DFT (r2SCAN) run on tetragonal CuSn2 (#140) finished: Re(ε) at 633 nm = -33, optical dielectric constant (imaginary part, 633 nm) = 32
DFT (r2SCAN) run on tetragonal Ti2AuGa2 (#127) finished: Re(ε) at 633 nm = 7.2, optical dielectric constant (imaginary part, 633 nm) = 23
DFT (r2SCAN) run on tetragonal BaMgAlSi2 (#119) finished: Re(ε) at 633 nm = 7.4, optical dielectric constant (imaginary part, 633 nm) = 17
DFT (r2SCAN) run on monoclinic La4IrIn2 (#12) finished: Re(ε) at 633 nm = -1.5, optical dielectric constant (imaginary part, 633 nm) = 16